Computed values

[r2SCAN] amorphous Ga-Zn-O with Ga:Zn = 1:5, O atom (bonded to 3 Ga; 2.44 Å from the defect) at an O vacancy holding one H (charge -1; as H on metal; the missing O was bonded to 1 Ga and 3 Zn; nearest metals Ga at 1.6 Å, Zn at 1.8 Å, Zn at 2.1 Å, Zn at 2.7 Å and Ga at 3.2 Å) (remark: such values missed their lab check; a learned potential made the glass; metals trap two of the electrons, and in HSE06 such forms are almost never as stable as charge +1): ¹⁷O C_Q = 5.44 MHz, asymmetry parameter of the nuclear quadrupole interaction = 0.58
[G0W0@ωB97X-D3(BJ)//ωB97X-D3(BJ)] gaseous Fe(CO)4(NMe3), name: tetracarbonyl(trimethylamine)iron (remark: not checked against measurements): binding energy of occupied level 13 counted down from the HOMO, degenerate levels counted once = 17.4 eV, binding energy of occupied level 14 counted down from the HOMO, degenerate levels counted once = 18.3 eV, binding energy of occupied level 15 counted down from the HOMO, degenerate levels counted once = 19.1 eV, binding energy of occupied level 16 counted down from the HOMO, degenerate levels counted once = 20.8 eV, binding energy of occupied level 17 counted down from the HOMO, degenerate levels counted once = 23.8 eV, binding energy of occupied level 18 counted down from the HOMO, degenerate levels counted once = 29.7 eV
[HSE06 + transition-state theory with r2SCAN prefactors] interstitial O2 molecule in InGaZnO4 (amorphous), mean of void-adjacent sites (remark: a learned potential made the glass; not checked against measurements; it may sooner change its charge at most sites; a lower hop is often missed; one hop doesn't show how mobile it is): log10(Γ/s⁻¹) for O2 site-to-site hopping via the lowest barrier, q = 0, T = 100 °C = -16.2, log10(Γ/s⁻¹) for O2 site-to-site hopping via the lowest barrier, q = 0, T = 250 °C = -8.0, log10(Γ/s⁻¹) for O2 site-to-site hopping via the lowest barrier, q = 0, T = 400 °C = -3.5
[r2SCAN+rVV10] a 5-atom Fe cluster on α-cristobalite SiO2(101) with 4.9 single silanols per nm², lowest form found, unreacted with the surface (remark: this method missed its lab check; rests on an intact structure that is metastable against reacting with the surface): binding energy per atom relative to isolated adatoms (positive = bound) = 1.66 eV, energy per atom relative to the bulk metal = 2.42 eV, per-atom atomization energy of the supported cluster, to free atoms and the bare surface = 2.47 eV, fragmentation energy into adsorbed clusters of 3 and 2 atoms = 3.83 eV
[r2SCAN-D4/SMD//B3LYP-D4 with no outer waters] the aqueous equilibrium [Ta(C5H7O2)(OH)4] + C5H8O2 ⇌ [TaO(C5H7O2)2(OH)] + 2 H2O, ligand, in any protonation state: acetylacetonate (remark: not checked against measurements, and ωB97M-V/SMD's mean absolute error on binding constants is 9.3 log units): base-10 logarithm of the equilibrium constant at 25 °C = 2.9
[ωB97X-D3(BJ)] gaseous V(O)Et3, name: triethyloxovanadium: distance between V and O = 1.555 Å, distance from central V to ligand C = 2.001 Å, θ_min(C–V–C) = 110 degrees, largest ∠C–V–C = 112 degrees, smallest angle subtended at vanadium by its carbon and oxygen neighbours = 107 degrees, widest C–V–O angle = 108 degrees
[PBEsol ΔSCF on r2SCAN+rVV10 geometries] bare Al(111) surface, Ru atom (bonded to 4 O) of intact adsorbed RuO4, coverage 0.91 × 10¹⁴ cm⁻² (remark: its lab check passed, but had no case like this; its calibration, in a metal, may not carry over; at best metastable, as a reacted form is lower; less sure for a transition metal in a compound): Ru 3d5/2 core-level binding energy relative to EF (calibrated against one experimental peak) = 281.78 eV
[r2SCAN+rVV10] pristine Mo(110), band of the symmetric C-H stretch of CH3 bonded to C (2 modes per cell) at the reacting site after the step SiH3(NiPr2) → SiH3* + NiPr2*, computational cell 1.1 nm² in area (remark: the product may have lower forms): mean bond distance of the stretching bonds = 1.093 Å, Cartesian force constant of the bonded pair projected onto the bond axis = 29.8 eV/Å²